Simulation summary

| crystal | system | functional | remark | result |
|---|---|---|---|---|
| HBr adsorbed on bare rutile TiO2(110) | coverage 0.87 per nm², reacted: split into Br (on Ti) and H (on O), 1 Br-H bond opened | r2SCAN+rVV10 | - | dispersion component of the adsorption energy from the nonlocal correlation functional -0.22 eV |
| reaction MoCpN(CO)* → MoCp(CO)* + N* on Mo(110) | - | rev-vdW-DF2 | - | breaking Mo-N bond distance at the TS 2.88 Å; magnitude of the imaginary frequency at the transition state in the rigid-slab approximation 58 cm-1; net Bader charge of the adsorbate at the transition state -1.92 e; zero-point energy correction to the forward activation energy -0.03 eV |
| the aqueous cleavage of the Si-Br bond of SiH(SiH3)2-Br (a cluster model of silicon after a halogen's etch) by acid hydrolysis with H3O⁺ | 3 further explicit waters, etchant at 1 mol/L, associative path | ωB97M-V/C-PCM//B3LYP-D4 | this method missed its lab check; probably too high, as the hydronium must stay beside the bond | Gibbs free energy barrier at 25 °C (largest rise from the reactants or any preceding minimum) 70.3 kJ/mol; log10 k (Eyring, per bond, k in s⁻¹, 25 °C, 1 M etchant) 0.5 |
| the aqueous cleavage of the Si-O bond of Si(CH3)-O at a corner of the cage Si4O6, whose other corners bear H (a cluster model of a low-k organosilicate) by acid hydrolysis with H3O⁺ | 3 further explicit waters, etchant at 1 mol/L, an alternative to the lowest path found, associative path | PBE0-D3(BJ)/SMD//B3LYP-D4 | this method missed its lab check; probably too high, as the hydronium must stay beside the bond | Gibbs free energy barrier at 25 °C (largest rise from the reactants or any preceding minimum) 86.4 kJ/mol |